Within r2SCAN meta-GGA, Cu3(PO4)2 (P-3m1) is found to have an electron effective mass m_n* (density of states) of 10 m_0, an effective DOS N_c (T = 300 K) of 8.2e+20 per cm³, a splitting between the lowest CB and the next like-spin CB of 0.07 eV, an energy offset to the CBM of the other spin channel of 2.80 eV, a m_h of 2.8 m_0 and a valence band DOS mass of 2.0 m_0.